KMnHO (Cc, monoclinic), transition: Néel by r2SCAN linear response → Weiss temperature from linear-response exchange parameters -794 K, magnon bandwidth from linear-response theory 78 meV, spin-wave velocity v$_{sw}$ from linear-response theory 28.1 km/s
CoO(OH) (Pca21) by r2SCAN meta-GGA → mass density 5.59 g/cc, formation energy with respect to competing phases 19 meV atom⁻¹, E$_{coh}$ 4.41 eV/atom [measured: CoO(OH) (heterogenite, R-3m): density = 4.931 g/cm³ (calculated from X-ray cell)]